Simulation summary

According to r²SCAN+D3(BJ), ThNa2BrCl5 in Cm, No. 8 has an average distance between Br and its 3 nearest neighbours of 2.905 Å and an average distance between Cl and its 3 nearest neighbours of 2.770 Å.
At the HSE06+D3 level, Mg4BrClI6 in Cm shows an average distance between Br and its 3 nearest neighbours of 2.723 Å and an average distance between Cl and its 3 nearest neighbours of 2.584 Å.
At the rVV10 level, ordered VSeBr0.75Cl0.25 in Cm, No. 8 shows an average distance between Br and its 3 nearest neighbours of 2.694 Å and an average distance between Cl and its 3 nearest neighbours of 2.575 Å.